Computed values

When Ga on the Ge site in SrCu2GeSe4 [Ama2] (site fraction 1/4) is calculated with HSE, the calculated widest band gap in the vicinity of the Fermi level is 1.729 eV and the calculated energy separation between the highest filled and lowest empty states is 0.000 eV.

When a neutral Sc vacancy (site 1 of 2) in Sc3PdAg3O8 [C2/m] (30-atom supercell) is calculated with HSE, the calculated widest band gap in the vicinity of the Fermi level is 0.464 eV, the calculated energy separation between the highest filled and lowest empty states is 0.304 eV, the total magnetization of the cell is 3 μB and the max. atomic spin moment m_s is 0.406 μB.